Formula, Method, Remark, Result
amorphous W–Nb (64 at.% W and 36 at.% Nb), r2SCAN meta-GGA, a learned potential made the glass; some cells are partly ordered, harmonic heat capacity (100 K) 0.115 J/(g K); harmonic heat capacity (150 K) 0.139 J/(g K); harmonic heat capacity (200 K) 0.149 J/(g K); harmonic heat capacity (250 K) 0.155 J/(g K); harmonic heat capacity (300 K) 0.158 J/(g K); harmonic heat capacity (400 K) 0.161 J/(g K)
"amorphous Ge–Te–Se (35 at.% Ge, 35 at.% Te and 30 at.% Se)", r2SCAN+rVV10, a learned potential made the glass; its conductivities tend to be high, Cahill-Pohl minimum thermal conductivity at 300 K 0.27 W/(m K); Cahill-Pohl minimum thermal conductivity at high temperature 0.28 W/(m K); longitudinal speed of sound 2.36 km/s; transverse speed of sound 1.30 km/s